Simulation summary

O at the fcc Al Σ5 (310)[001] symmetric tilt GB, areal solute density 1/1.01 nm⁻² by r²SCAN (remark: not checked against measurements) → free-surface segregation energy from an interstitial site in bulk Al (negative if bound) (solute at its most stable site on either fracture surface) -0.53 eV
interfacial O in the Al(111)/Ti-TiN(111) coincidence interface (Ti-terminated TiN), 1 solute per 0.90 nm², 13:12 surface unit cell match, twist angle 16.1°, TiN strain -1.7% and -1.7% by r²SCAN (remark: not checked against measurements; an idealized interface, with no sites tried inside the TiN; the fracture surfaces are metastable; the conductor would break within itself first) → free-surface segregation energy from an interstitial site in bulk Al (negative if bound) (solute on the TiN fracture surface) -1.96 eV